First-principles data

compound & space group & system & theory & remark & work function [eV] & lab value \\
\hline
BaSr & - & (001) slab, about 10 Å thick, with Ca for the outermost Ba & DFT (r2SCAN) & - & 2.7 & - \\
AlB2-type YSi$_{2}$ & - & (10$\bar{1}$1) surface plane, 13.1 Å film & hybrid DFT (HSE06) & - & 4.0 & YSi2 (phase not stated): work function = 3 eV \\
Co5GeSi4 & P4/m & (110) surface, 18.1 Å film & DFT (r2SCAN) & - & 4.6 & - \\
RhSb & Pnma & (001) surface plane, 9.5 Å film & hybrid DFT (HSE06) & doubtful & 4.8 & - \\
MgRuGa & - & (100) slab, about 10 Å thick (on the ordered crystal's own axes), with In for the outermost Ga & HISS & - & 4.2 & - \\
Ta$_{3}$TiC$_{2}$Sn$_{2}$ & P3m1 & (11$\bar{2}$0) surface plane, 4.8 Å film & hybrid DFT (HSE06) & - & 4.0 & - \\
NdTe & - & (001) slab, about 10 Å thick, with La for the outermost Nd & PBEsol+SOC & - & 2.8 & - \\
L12 Ni$_{3}$Ge & Pm$\bar{3}$m & (111) surface plane, 10.2 Å film & DFT (r2SCAN) & - & 4.9 & - \\
Lu$_{2}$Au$_{2}$In & P4/mbm & (100) surface plane, 11.6 Å film & r²SCAN+SOC & - & 3.7 & - \\
TiPo & P6$_{3}$/mmc & (10$\bar{1}$0) surface plane, 12.9 Å film & rev-vdW-DF2 & - & 4.1 & - \\
Ti$_{4}$PdS$_{8}$ & I$\bar{4}$m2 & (110) surface plane, 9.9 Å film & DFT (LDA) & - & 5.6 & - \\
HfTaN2 & P-3m1 & (10-10) surface, 5.2 Å film & DFT (r2SCAN) & - & 4.3 & - \\
NbRu$_{3}$ & P6$_{3}$/mmc & (0001) surface plane, 8.7 Å film & HSEsol & doubtful: the k-mesh, or the interpolation on it, may be too coarse & 4.5 & - \\
Ru2CoCu & P-6m2 & (11-20) surface, 7.8 Å film & DFT (r2SCAN) & - & 4.3 & - \\
Ni4Au2Si7 & - & (001) film, about 8 Å thick & DFT (LDA) & - & 5.2 & - \\
BaIrPtGa2 & P4/nmm & (100) surface, 6.6 Å film & hybrid DFT (HSE06) & - & 3.5 & - \\